Calculations on GaAlAs2 (P-4m2) at a substitutional Be doping level of 1.4×10²¹/cm³ (12.5% of Al positions) (ordered alloy, periodic dopants in charge state q = 0, undoped lattice parameters from r2SCAN, w/o SOC) with TASK on r²SCAN geometries (remark: the same calculation in HSE06 missed its lab check) yield a computed band gap change of the undoped host at the same hole concentration in a jellium background of 0.029 eV, a Drude effective mass of the pure host with as many valence-band holes on a homogeneous negative background of 0.507 m_0 and an unscreened Drude plasma frequency of the pure host with equivalent jellium-compensated hole doping of 1.93 eV.

With r²SCAN+rVV10, we obtain for antipolar orthorhombic (Pbca) HfO2 with Y on 6.25% of the cation sites and compensating vacancies on 1.56% of the O sites (clamped to the polar phase's (001) plane at +3% biaxial strain, in its own lowest orientation, one quasi-random Hf30Y2O63 cell) a volume per cation of 34.34 Å^3 and a mean in-plane stress (tensile positive) of 10.7 GPa.

Calculations on gaseous Ni(allyl)(hfac)⁺ (doublet, rearranged, cation of: (allyl)(hexafluoroacetylacetonato)nickel) with ωB97X-D3(BJ) yield a ZPE of 3.874 eV.

Calculations on Ge on Zr's site next to Hf on Zr's site in monoclinic ZrO2 [P21/c] (charge -1, spin 1/2, about C1 symmetry, nucleus: Ge with 3 O at 1.84 to 1.87 Å, part of the defect and with the most spin) with HSE06 (remark: this charge is never the stable one; the isotropic part lacks core polarization) yield a germanium-73 hyperfine tensor eigenvalue closest to zero of -1058 MHz, a principal HFCC A(⁷³Ge), intermediate in magnitude of -1059 MHz and a germanium-73 hyperfine interaction along the principal axis of strongest coupling of -1106 MHz.

With r²SCAN on r²SCAN+rVV10 geometries, we obtain for an N atom (in C9H17N2Zr; bonded to 2 C and Zr, and to Zn of the surface; one of 2 alike) of the adsorbed product of the step O-H* + ZrCp(NMe2)3 → O-Zr(C5H5)(NMe2)2* + HNMe2 on hydroxylated wurtzite ZnO(0001) (5.6 bridging OH/nm²) (adsorption density 0.92 nm⁻²) (remark: the slab has an unscreened polarization field; the product may have lower forms) an initial-state Bader charge of N (no core hole) of -1.22 e, a net Bader charge of the core-ionized nitrogen atom, core-hole charge included of -1.18 e, a Bader electron gain ΔN of the adsorbate in response to core ionization (overestimates the transferred charge) of 0.25 and a range of initial-state N 1s core-level shifts among like atoms (max − min) of 0.07 eV.

With RPBE//rev-vdW-DF2, we obtain for adsorbed C2H5 on Ru(0001) bearing 1.3 preadsorbed 2,3-dimethylbutadiene (dmbd) molecules per nm² (1.59 nm² cell, dmbd: 2,3-dimethylbutadiene) (remark: the same calculation in rev-vdW-DF2 missed its lab check on clean surfaces; the clean surface's cell may differ in width) a change in E_ads with respect to the pristine surface (positive = less strongly bound) of 0.18 eV.

Calculations on an O atom (neighbours Ga at 1.93 Å (which has 4 O), Ga at 2.01 Å (4 O), Zn at 2.10 Å (4 O), Zn at 2.12 Å (4 O); 2.54 Å from the defect) at an O vacancy (charge +2; the missing O was bonded to 2 Ga and 1 Zn; nearest metals Ga at 2.0 Å, Ga at 2.4 Å, Zn at 2.9 Å, Ga at 3.0 Å and Zn at 3.7 Å) in amorphous Ga-Zn oxide (Ga:Zn = 2:1) (1 eV broadening, energy scale calibrated to ZnO's measured peak) with r²SCAN with half a core hole (remark: not checked against measurements; a learned potential made the glass; includes a lasting rearrangement of the glass) yield a peak absorption cross section at the oxygen K edge (1st peak out of 3) of 1.87 Mb, an O K-edge XANES peak height (absolute cross section, 2nd of 3 peaks) of 0.95 Mb and an oxygen K-edge X-ray absorption cross section at peak 3 of 3 of 0.61 Mb.

With DD-r²SCAN, we obtain for Pt on the Si site (Pt_Si) in 3C-SiC (total magnetization (μB): 0 for q = +2, 1 for q = +1) (remark: the same atoms are lower as another defect) a (+2/+1) charge transition level above the VBM of 0.83 eV and a (+2/+1) charge transition level below the CBM of 1.77 eV.

Calculations on a Pt–Si defect pair (Pt_Si–Si_i) in Si (total magnetization (μB): 1 for q = +1, 0 for q = 0) with HSE06 + one-dimensional multiphonon theory (remark: it has rearranged away from the named sites; from an extrapolated curve; such values missed their lab check badly, and real capture can be far faster) yield a hole capture cross section by direct multiphonon emission at room temperature for the defect in charge state 0 of 2.1e-14 cm², a hole capture cross section by direct multiphonon emission at 450 K for the defect in charge state 0 of 1.6e-14 cm², a direct multiphonon hole capture coefficient at room temperature for the defect in charge state 0 of 3.2e-07 cm³/s and a thermal activation energy of σ_p near 300 K, hole capture by the defect in charge state 0 of -0.02 eV.

Calculations on the Cu_Co-O_i pair in Co [Fm-3m] (supercell size: 108 sites) with r²SCAN (remark: not checked against measurements; r2SCAN overstates cobalt's moment) yield an E_bind for the most energetically favourable geometry found (positive if bound) of 0.051 eV.

With HSE06, we obtain for a Ge–Li defect pair (Ge_Al–Li_Al) in AlN (charge 0, spin 1/2, about Cs symmetry, nucleus: Al with 4 N at 1.89 to 1.90 Å, 2.82 Å from the atom with the most spin) (remark: the isotropic part lacks core polarization) an a_iso(²⁷Al) of 6.30 MHz and a ²⁷Al anisotropic hyperfine constant b (A∥ = a + 2b) of 0.39 MHz.

Calculations on the etch step (*O)Si(OH)3 + H2O(g) + H2O(g) → *OH + H2O(g) + Si(OH)4(g) (H2O breaking the last Si-O back bond, with a second H2O as the proton's relay; once the site has reacted with 2 H2O) on a-Si2N2O with coverages of 1.7 nm⁻² for NH2, 3.4 nm⁻² for OH and 3.4 nm⁻² for NH (initial d(Si-O) = 1.62, 1.63, 1.63, 1.68 Å at the reacting Si, 1.68 Å bond broken, cell area 1.18 nm²) with RPBE//r²SCAN+rVV10 (remark: not checked against measurements; one patch of a glass that a learned potential made; one site of one small amorphous model; the surface is metastable, as it has a lower form) yield a co-adsorption energy of the two reactant molecules (negative if bound) of -0.69 eV.

With HSE06, we obtain for Zr on the Mg site (Zr_Mg) in MgO (q = 0, S = 1, ~D_4h symmetry) a sum of Mg atomic spin populations of 0.18 electrons, a sum of O atomic spin populations of 0.51 electrons and a sum of Zr atomic spin populations of 1.31 electrons.

Calculations on the ligand transfer F* + Sn(acac)2 → acac* + SnF(acac), which hands acac to a top Hf atom (originally bonded to 5 F and 1 O) on a-HfO2 with 6.7 F/nm² (1.19 nm² supercell) with r²SCAN+rVV10 (remark: this method missed its lab check on barriers; a higher saddle may lie on the way; a lower path may exist; a more strongly bound state lies off this path; one patch of a glass that a learned potential made; the saddle may be that of another motion; the surface is metastable, as it has a lower form) yield an overall activation barrier including product desorption (maximum energy increase from any state to a subsequent one) of 1.05 eV.

With PBEsol on r²SCAN+rVV10 geometries, we obtain for a shorted capacitor of polar (Pca21) ZrO2 (111) between Ru(0001) electrodes (6 cation planes thick, hcp Ru strained to fit the film, abrupt single-domain model, polarization counted from cubic fluorite, with 1 O added for each outermost cation at its top interface, polarized away from the top interface) (remark: the same calculation in HSE06 missed its lab check) an n-type Schottky barrier with polarisation pointing away from the interface of 2.10 eV, a Φ_n (P pointing toward the interface) of 1.66 eV, a hole injection barrier at the electrode from which the polarization points away of 1.72 eV and a depth of the valence-band maximum below the electrode Fermi level (P toward the interface) of 2.16 eV.

With HSE06 on r²SCAN geometries, we obtain for an O atom (bonded to 1 Ga and 2 Zn; 3.14 Å from the defect) at an O vacancy holding one H (charge +1; as H on metal; the missing O was bonded to 1 Ga and 3 Zn; nearest metals Ga at 1.8 Å, Zn at 2.0 Å, Zn at 2.3 Å, Zn at 2.8 Å and Ga at 3.4 Å) in amorphous InGaZnO_x (In/Ga/Zn molar ratio 1/3/6) (remark: such values missed their lab check; a learned potential made the glass) an oxygen-17 quadrupolar coupling C_Q of 5.48 MHz.

Calculations on Ir on Ti's site in tetragonal SrTiO3 [I4/mcm] (charge +1, spin 1, about C1 symmetry, nucleus: O with 1 Ir at 1.96 Å, 1 Ti at 2.00 Å and 2 Sr at 2.65 to 2.75 Å, 1.96 Å from the atom with the most spin, mean of 2 alike) with DD-PBE0 on HSE06 geometries (remark: some of the distortion may be the host's own) yield a ¹⁷O A_iso of -1.73 MHz, a ¹⁷O anisotropic hfi parameter (A∥ − a)/2 of -5.70 MHz, an electric quadrupole interaction constant eQV_zz/h of O-17 of -6.02 MHz and a Voronoi spin population of the atom of 0.066 electrons.

With r²SCAN+rVV10, we obtain for one adsorbed Pb atom on the bare (110) surface of InP (remark: this method missed its lab check on barriers) an adatom migration barrier for hopping in the most favorable direction of 0.423 eV and a hopping barrier in the direction with the second-lowest diffusion barrier of 0.956 eV.

Calculations on a Si dangling bond backed by C_2O in the interface region of SiO2 on the 3C-SiC(001) substrate (0.8 Å into the 3C-SiC from interface 1, total charge +1, reaction: Si-H + H on an anion → bare Si + H2) with r²SCAN (remark: one path at one site in one model; a higher saddle may be missing; the same calculation in HSE06 missed its lab check) yield an energy of the transition state relative to the neutral dangling bond alone, H2 in the gas and a hole at the valence edge of 3C-SiC of -0.21 eV.

Calculations on wurtzite AlN with Si on 2.08% of the cation sites and C on 2.08% of the anion sites (stress-free, one quasi-random Al47SiCN47 cell, uniform polarization reversal through the layered hexagonal structure) with r²SCAN+rVV10 yield a mean displacement of the anion sublattice relative to the cation sublattice of 1.177 Å and an average effective charge carried by an anion during switching of -2.99 e.

With LDA on r²SCAN+rVV10 geometries, we obtain for a tetragonal P4mm PbZr0.5Ti0.5O3(001) slab between two TiC(001) contacts held at the same potential (17 cation planes thick, ending in PbO, ordered alloy, rock-salt TiC strained to fit the film, abrupt single-domain model) (remark: the same calculation in r2SCAN+rVV10 missed its lab check; the electrode is strained by up to 7.7%; a band edge is near the Fermi level in r2SCAN+rVV10, so carriers may spill into the film; includes any change in the interface's bonding) an electron barrier with polarization pointing away from the electrode minus that with it pointing toward the electrode of 1.29 eV.

With DD-PBE0 on HSE06 geometries, we obtain for a W–O defect pair (W_Hf–O_i) in ordered Hf0.5Zr0.5O2 [Pc] (polar orthorhombic phase, Hf and Zr in alternate (001) planes, charge +1, spin 1/2, about C1 symmetry, nucleus: Zr with 8 O at 2.13 to 2.46 Å, 4.4 Å from the atom with the most spin) (remark: hardly checked against measurements for such a metal; this charge is never the stable one; the isotropic part lacks core polarization) a Zr-91 spin-dipolar hyperfine constant A_dip (A∥ = A_iso + 2A_dip) of -2.61 MHz.

Calculations on an ordered monolayer of the amine C12H27N (R-NH2 → RNH2*, R = dodecyl) on bare RuO2(110) (2.55 molecules per nm², 1 per cell) with rev-vdW-DF2 (remark: not checked against measurements; r2SCAN+rVV10's magnetism here may be an artefact; without spin, though the layer may be magnetic) yield a ΔE_rxn per molecule (vs uncoated surface + gas, negative if favourable) of -3.04 eV and a ΔE_rxn per unit area (vs uncoated surface + gas, negative if exothermic) of -7.7 eV/nm².

Calculations on an additional rhodium atom in the amorphous GeSe2 matrix (charge state q = -1, electron chemical potential at midgap, average over the cells' most stable sites) with PBEsol on r²SCAN geometries (remark: not checked against measurements; a learned potential made the glass; the guest binds to a flaw of the glass in some cells) yield a solution energy with respect to elemental bulk Rh of -0.68 eV and a solution energy referenced to the isolated Rh atom of -7.35 eV.